DFT results

Within DFT (LDA), a neutral Te vacancy (site 3 of 4) in Pb7Se3Te4 (P1) (42-atom cell, from the pure elements) (remark: doubtful: it includes the strain energy of another functional's geometry) is found to have a formation energy of 2.5 eV.
Within DFT-PBEsol, a neutral Hf vacancy defect in Al$_{3}$HfNi$_{4}$ (No. 123) (32-atom supercell, referenced to the pure elements) is found to have a formation energy of 2.9 eV.
Within r2SCAN+rVV10, a neutral Al vacancy (site 6 of 6) in Al6BP7 (R3m) (56-atom cell, from the pure elements) (remark: doubtful: it includes the strain energy of another functional's geometry) is found to have a formation energy of 4.8 eV.
A neutral Al vacancy (site 1 of 6) in Al3NAsSb (Cm) (36-atom cell, from the pure elements) was studied in vdW-DF2 (remark: doubtful: it includes the strain energy of another functional's geometry), where its formation energy equals 0.3 eV.
A neutral La vacancy defect in La$_{2}$MgSi$_{2}$ (No. 127) (30-atom supercell, referenced to the pure elements) was studied in DFT-PBEsol, where its formation energy equals 4.1 eV.
Within hybrid DFT (HSE06), a neutral N-site vacancy (next to 2 Ga and 2 In) in In2GaAlN4 (Amm2) (32-atom cell, chemical potentials of the pure elements) (remark: doubtful: it includes the strain energy of another functional's geometry) is found to have a formation energy of 2.5 eV.
Within DFT (r2SCAN), a neutral K vacancy in K4Ta3BiO12 (Im-3m) (40-atom cell, from the pure elements) is found to have a formation energy of 5.0 eV.
Within TM, a neutral Ta vacancy defect in MgPd$_{6}$Ta (No. 123) (32-atom supercell, referenced to the pure elements) (remark: doubtful: it includes the strain energy of another functional's geometry) is found to have a formation energy of 4.3 eV.
A neutral In vacancy defect (3-fold site) in BaIn$_{5}$Pt (No. 123) (28-atom supercell, referenced to the pure elements) was studied in PET-MAD-S 1.6 (machine-learned potential), where its formation energy equals 0.7 eV.
A neutral Al antisite on the Ca site in AlAuCa (No. 62) (24-atom supercell, referenced to the pure elements) was studied in SevenNet-l3i5 (machine-learned potential), where its formation energy equals 1.1 eV.
A neutral C interstitial in CoFe$_{2}$Ni$_{3}$ (No. 65) (36-atom supercell, referenced to the pure elements) was studied in r2SCAN+rVV10, where its formation energy equals 1.4 eV.
Within DFT (LDA), the neutral Ge self-interstitial in ordered Sn$_{0.375}$Ge$_{0.5625}$Si$_{0.0625}$ (No. 8) (32-atom supercell, referenced to the pure elements) (remark: doubtful: it includes the strain energy of another functional's geometry) is found to have a formation energy of 1.9 eV.